First-principles data

PET-OMat-S (machine-learned potential) predicts that orthorhombic AgAl4IrNiPt [Amm2] has a bulk modulus of 143 GPa. GGA-PBEsol gives tetragonal Al4CoCuRu2 [P4mm] a bulk modulus of 183 GPa. GGA-PBEsol gives MgZn3SeTe3 [Pmm2] a bulk modulus of 49 GPa. MACE-MPA-0 (machine-learned potential) gives tetragonal Fe3Gd4MnSi4 [I-42m] a bulk modulus of 83 GPa. GGA-PBEsol gives TaNbMnB4 [Imm2] a bulk modulus of 287 GPa. GGA-PBEsol gives Sr4CrMoO8 [Cmmm] (remark: doubtful) a bulk modulus of 139 GPa. MACE-MPA-0 (machine-learned potential) gives orthorhombic C2Ge2Si3Sn [Fmm2] (remark: doubtful: it relaxed to a cell whose proportions differ from the given one's by over 8%) a bulk modulus of 93 GPa. GGA-PBEsol gives orthorhombic NiO5Ti2 [Cmcm] a bulk modulus of 184 GPa. MACE-MPA-0 (machine-learned potential) gives tetragonal AgRh2Si [P4/mmm] a bulk modulus of 149 GPa. EAM (force field) gives Ta3W4Mo [P4/mmm] a bulk modulus of 253 GPa. r²SCAN gives RbKAuBr4 [Pmmm] a bulk modulus of 12 GPa. GGA-PBEsol gives cubic PoSe3 [Im-3m] a bulk modulus of 72 GPa.